PBEsol+D3 run on GaAl₂N₂P (P2₁, No. 4), +3% [100] uniaxial strain, lateral dimensions fixed finished: electron effective mass = 0.22 mₑ